First-principles data

Calculations on the band of the symmetric C-H stretch of CH3 bonded to C (6 modes per cell) at the reacting site after the step O-H* + Hf(NEt2)4 → O-Hf(NEt2)3* + HNEt2 on SiO$_2$(101) (α-cristobalite, 4.9 single silanols/nm²) (1.6 nm² cell) with rev-vdW-DF2 (remark: such values missed their lab check in r2SCAN+rVV10; the product may have lower forms) yield an intensity-weighted band centre (harmonic) of 2937 cm-1.